Al1 Cd4 P1 S4 (No. 82) was studied in r2SCAN, where its volumetric mass density equals 4.35 g/cm³, its ΔE vs. competing phases equals 14 meV per atom and its E_coh equals 3.09 eV/atom.